Simulation summary

crystal	symmetry	system	functional	remark	result
CoSi2	Fm-3m	randomly placed interstitial C atoms, 12.1 per 100 lattice sites, begun on the site that a learned potential chose	PBEsol	the interstitials may not be on their most stable site; the lattice partly rebuilt itself on relaxing; a cell changed shape, which a film might not allow; not fully relaxed	energy change per interstitial when started instead near Co sites, with those Co atoms pushed between the sites 0.08 eV; ΔE per interstitial on starting from the DFT-chosen site rather than the original one -0.20 eV
nickel monoaluminide	#221	C atoms randomly occupying interstitial sites, 6.1 per 100 lattice sites, initial site selected by a machine-learning potential	r2SCAN on PBEsol geometries	the interstitials may not be on their most stable site; many interstitials left their starting site	ΔE per interstitial on starting from the DFT-chosen site rather than the original one 0.02 eV